At the DFT (r2SCAN) level, NaAtO3 in Pnma shows a nearest neighbours (At–O) of 1.92 Å and a nearest neighbours (Na–O) of 2.32 Å. According to r2SCAN+U, V4O9 in Pnma has a colour CIELAB (L*) of 50, a colour CIELAB (a*) of -3, a colour CIELAB (b*) of 0.00 and a colour CIELAB (C*) of 3. At the DFT (r2SCAN) level, Zr3NiPt2ZnGa2 in Amm2 shows a states at the Fermi level per eV per atom of its element (Zr 4d) of 0.52, a states at the Fermi level per eV per atom of its element (Ni 3d) of 0.34, a states at the Fermi level per eV per atom of its element (Pt 5d) of 0.15, a states at the Fermi level per eV per atom of its element (Zn 3d) of 0.008, a states at the Fermi level per eV per atom of its element (Ga 4s) of 0.022 and a states at the Fermi level per eV per atom of its element (Ga 4p) of 0.30. At the r2SCAN+U+rVV10 level, HgMnI2 in R-3m, rhombohedral shows a mean Bader basin volume (Hg) of 42.9 Å³, a mean Bader basin volume (Mn) of 13.4 Å³ and a mean Bader basin volume (I) of 41.4 Å³. At the DFT (r2SCAN) level, zinc dinitrate (Zn(NO3)2) in R-3, rhombohedral shows an electron mass (in the ab plane) of 13 m_e and an electron mass (along c) of 6.6 m_e. According to r2SCAN+rVV10, As2TeSeI2 in Pm, monoclinic has a mean Bader basin volume (As) of 19.3 Å³, a mean Bader basin volume (Te) of 36.9 Å³, a mean Bader basin volume (Se) of 32.1 Å³ and a mean Bader basin volume (I) of 40.9 Å³. At the r2SCAN+U level, LaTiSiO5 in C2/c, monoclinic shows an elastic constant (C44) of 38.0 GPa, an elastic constant (C55) of 69.3 GPa, an elastic constant (C66) of 39.5 GPa, an elastic constant (C15) of 31.2 GPa, an elastic constant (C25) of -1.7 GPa and an elastic constant (C35) of -21.4 GPa. According to r2SCAN+rVV10, C16H30Cl4N4O2U in P-1, triclinic has a nearest neighbours (H–C) of 1.08 Å, a nearest neighbours (N–C) of 1.33 Å, a nearest neighbours (U–O) of 1.78 Å and a nearest neighbours (H–Cl) of 2.52 Å. At the DFT (r2SCAN) level, Nb2N3 in Pnma, orthorhombic shows a states at the Fermi level of 0.24 per eV per atom. At the r2SCAN+rVV10 shifted to the HSE06 gap level, C16H12Ag2N8 in P-1, triclinic shows a refractive index at long wavelengths of 1.81, an electronic permittivity of 3.27, a refractive index at 589 nm of 1.86, a birefringence at long wavelengths of 0.365, a birefringence at 589 nm of 0.408 and a Abbe number of 22. According to r2SCAN+rVV10 shifted to the HSE06 gap, Cs2IrOCl5 in Cmcm, orthorhombic has an onset of direct absorption at 1 per μm of 2.94 eV, a theoretical onset above band gap of 0.11 eV, an onset of direct absorption at 10 per μm of 3.84 eV, a direct absorption at 589 nm of 0.00 per μm and an efficiency of an ideal solar cell 0.5 μm thick by direct absorption of 4.3 %. According to DFT (r2SCAN), La2Pd3ZnAl4 in P-4m2, tetragonal has a mean Bader charge (La) of 1.53 e, a mean Bader charge (Pd) of -2.35 e, a mean Bader charge (Zn) of -0.93 e and a mean Bader charge (Al) of 1.23 e.